Simulation summary

r²SCAN+U with independent particles and HSE06's gap, at 589 nm run on MgFe2Ti2Sn(PO4)6 in R3, No. 146, gap: HSE06, wavelength: 589, thickness: 500 finished: refractive index at 589 nm (for photon energies below the direct gap) = 1.94, birefringence at 589 nm (if below the direct band gap) = 0.081
r²SCAN with independent particles and HSE06's gap, at 589 nm run on CaPtF6 in R-3, No. 148, gap: HSE06, wavelength: 589, thickness: 500 finished: refractive index at 589 nm (for photon energies below the direct gap) = 1.60, birefringence at 589 nm (if below the direct band gap) = 0.020
r²SCAN with independent particles and HSE06's gap, at 589 nm run on HoTa3O9 in P21/m, No. 11, gap: HSE06, wavelength: 589, thickness: 500 (remark: 4f levels left out) finished: refractive index at 589 nm (for photon energies below the direct gap) = 2.18, birefringence at 589 nm (if below the direct band gap) = 0.084
r²SCAN with independent particles and HSE06's gap, at 589 nm run on CaMg2N2 in P-3m1, No. 164, gap: HSE06, wavelength: 589, thickness: 500 finished: refractive index at 589 nm (for photon energies below the direct gap) = 2.31, birefringence at 589 nm (if below the direct band gap) = 0.098
r²SCAN+rVV10 with independent particles and HSE06's gap, at 589 nm run on trechmannite (AgAsS2), gap: HSE06, wavelength: 589, thickness: 500 finished: refractive index at 589 nm (for photon energies below the direct gap) = 3.17, birefringence at 589 nm (if below the direct band gap) = 0.447
r²SCAN with independent particles and HSE06's gap, at 589 nm run on ZrSnO4 in Cmmm, No. 65, gap: HSE06, wavelength: 589, thickness: 500 finished: refractive index at 589 nm (for photon energies below the direct gap) = 2.03, birefringence at 589 nm (if below the direct band gap) = 0.120
r²SCAN with independent particles and HSE06's gap, at 589 nm run on Ca3TeO6 in P21/c, gap: HSE06, wavelength: 589, thickness: 500 finished: refractive index at 589 nm (for photon energies below the direct gap) = 1.84, birefringence at 589 nm (if below the direct band gap) = 0.018
r²SCAN+U with independent particles and HSE06's gap, at 589 nm run on hexagonal CsMnF3 in P63/mmc, gap: HSE06, wavelength: 589, thickness: 500 finished: refractive index at 589 nm (for photon energies below the direct gap) = 1.57, birefringence at 589 nm (if below the direct band gap) = 0.002
r²SCAN with independent particles and HSE06's gap, at 589 nm run on Sc2TiO5 in Cmc21, No. 36, gap: HSE06, wavelength: 589, thickness: 500 finished: refractive index at 589 nm (for photon energies below the direct gap) = 2.06, birefringence at 589 nm (if below the direct band gap) = 0.045
r²SCAN with independent particles and HSE06's gap, at 589 nm run on RbLuO2 in R-3m, No. 166, gap: HSE06, wavelength: 589, thickness: 500 finished: refractive index at 589 nm (for photon energies below the direct gap) = 1.89, birefringence at 589 nm (if below the direct band gap) = 0.061
r²SCAN with independent particles and HSE06's gap, at 589 nm run on Al2MoO6 in P42/mnm, gap: HSE06, wavelength: 589, thickness: 500 finished: refractive index at 589 nm (for photon energies below the direct gap) = 2.45, birefringence at 589 nm (if below the direct band gap) = 0.148
r²SCAN with independent particles and HSE06's gap, at 589 nm run on Na2ZnNb(PO4)3 in Cc, gap: HSE06, wavelength: 589, thickness: 500 finished: refractive index at 589 nm (for photon energies below the direct gap) = 1.76, birefringence at 589 nm (if below the direct band gap) = 0.016
r²SCAN+U with independent particles and HSE06's gap, at 589 nm run on βII-Li2CoSiO4, gap: HSE06, wavelength: 589, thickness: 500 finished: refractive index at 589 nm (for photon energies below the direct gap) = 1.70, birefringence at 589 nm (if below the direct band gap) = 0.026
r²SCAN with independent particles and HSE06's gap, at 589 nm run on CdBeS2 in Pna21, No. 33, gap: HSE06, wavelength: 589, thickness: 500 finished: refractive index at 589 nm (for photon energies below the direct gap) = 2.38, birefringence at 589 nm (if below the direct band gap) = 0.060
r²SCAN+U with independent particles and HSE06's gap, at 589 nm run on NaMnVO4 in Pnma, No. 62, gap: HSE06, wavelength: 589, thickness: 500 finished: refractive index at 589 nm (for photon energies below the direct gap) = 2.12, birefringence at 589 nm (if below the direct band gap) = 0.067
r²SCAN with independent particles and HSE06's gap, at 589 nm run on Zn2GaO2N in P63mc, No. 186, gap: HSE06, wavelength: 589, thickness: 500 finished: refractive index at 589 nm (for photon energies below the direct gap) = 2.16, birefringence at 589 nm (if below the direct band gap) = 0.006